Computed values

| formula | space group | case | method | remark | result | lab value |
|---|---|---|---|---|---|---|
| fluorite-type tin(IV) oxide | Fm3̄m | - | DFT (r2SCAN) | - | energy relative to the Pnma structure 110.0 meV/atom | - |
| ZrNi₅ | Cmmm | - | DFT (r2SCAN) | - | lattice constant a 3.666 Å; lattice constant b 10.71 Å; lattice constant c 3.677 Å; density 8.847 g/cm³; mean distance to the nearest neighbour 2.492 Å; shortest distance from Zr to its first shell of neighbours 2.596 Å | - |
| ReMoB₂ | Amm2 | - | r²SCAN+rVV10 | - | volume 10.1 Å³/atom | - |
| Sr₆Bi₃I₂Br | C2/m | - | BLYP | - | volume 43.9 Å³/atom | - |
| Li₃Lu₂ScS₆ | P3̄1m | - | DFT (r2SCAN) | - | static dielectric constant 20.3 | - |
| Al₅P₃Se₃ | Pmm2 | - | DFT (LDA) | - | hole mass (harmonic mean over directions) 0.686 m_e | - |
| SrIr2B2N | I4/mmm | at 5 GPa | hybrid DFT (HSE06) | - | volume 12.3 Å³/atom | - |
| Zn₂STe | P4̄m2 | uniaxial strain ε = +0.8% along [001] | GLLB-SC | - | calculated smallest direct gap 1.786 eV | - |
| Cd2Hg4Se3S3 | P1 | - | PET-OMAD-S (machine-learned potential) | - | formation energy -0.33 eV/atom | - |
| Y₂Mn₂CoCuGe₄ | C222 | - | HISS | - | density of states within about 0.2 eV of the Fermi level 0.213 states/eV per atom; largest spin moment on one atom 4.248 μB | - |
| Zr₂PdH₂ | I4/mmm | - | revTPSS | - | density of states within about 0.2 eV of the Fermi level 0.692 states/eV per atom | - |
| ZnHgPb₂O₆ | R3 | - | DFT (r2SCAN) | - | highest zone-centre vibration of the computed cell 575.4 cm⁻¹; energy of mixing from ZnPbO3 and HgPbO3 in the R3c structure 13.82 meV/atom | - |
| Sc₃AlO₆ | R3̄ | - | DFT (PBEsol) | - | volume 10.9 Å³/atom | - |
| SnTe₃ | P4/mmm | - | hybrid DFT (HSE06) | - | formation energy -0.05 eV/atom | - |
| CdHg₅Se₂Te₄ | Cm | - | MACE-MPA-0 (machine-learned potential) | - | formation energy -0.25 eV/atom | - |
| KHSe | R3m | - | RPA@r²SCAN | doubtful: it includes the strain energy of another functional's geometry | formation energy -0.82 eV/atom | KHSe (R-3m): formation enthalpy = -35.9 kcal/mol (298 K) |
| Ga₂TeSSe | Cc | - | DFT (PBEsol) | - | transverse speed of sound in a polycrystal 1.824 km/s; elastic Debye temperature 197.8 K | - |
| B2AlP2As | I-4m2 | - | DFT (r2SCAN) | doubtful | electron effective mass 0.35 m_e | - |
| InGa₂BP₄ | Cm | - | DFT (r2SCAN) | - | mean distance from P to its nearest neighbour 2.128 Å | - |
| Sn₂PbSi | I4̄2d | uniaxial strain ε = +2% along [110] | DFT (r2SCAN) | - | lattice constant a 6.455 Å; lattice constant c 12.51 Å; density 6.024 g/cm³; mean distance to the nearest neighbour 2.696 Å; shortest distance from Sn to its first shell of neighbours 2.626 Å; longest distance from Sn to its first shell of neighbours 2.924 Å | - |
| LaLuCu₂O₂Te₂ | P4mm | - | WC | - | calculated smallest direct gap 1.208 eV | - |
| AgZn₂GaO₄ | I4̄2m | - | DFT (PBEsol) | - | volume 12.5 Å³/atom | - |
| Ga₃AlP₂As₂ | P3m1 | uniaxial strain ε = +2.4% along [11̄00] | DFT (r2SCAN) | - | energy relative to the unstrained cell 5.127 meV/atom; uniaxial stress, positive in tension 3.175 GPa | - |
| Co2C | Pnnm | - | PBEsol+SOC | - | density of states within about 0.2 eV of the Fermi level 0.948 states/eV per atom | - |